Calculated properties

* GaAlSe3, Sn atom occupying a Ga lattice site (Sn(Ga)) in a sheet, substituted fraction x = 1/6: PBEsol total spin moment ms of the cell 1 μB, maximum spin magnetic moment on a single atom 0.119 μB
* Mg8O2AsS5 (space group Cc), mid pair: PBEsol+SOC total spin moment ms of the cell 1.991 μB, maximum spin magnetic moment on a single atom 0.321 μB, largest single-atom μ_orb (magnitude) 0.031 μB
* ordered AlP0.5As0.25Sb0.25 (space group Amm2), neutral Al antisite on the Sb site (Al(Sb)), periodic cell with 32 atoms: r2SCAN+D3(BJ) (remark: doubtful) total spin moment ms of the cell 0.147 μB, maximum spin magnetic moment on a single atom 0.015 μB
* K2ScTlI6 (space group R3), Te atom occupying an I lattice site (Te(I)) (site 2 of 2), substituted fraction x = 1/24: LDA total spin moment ms of the cell 1 μB, maximum spin magnetic moment on a single atom 0.794 μB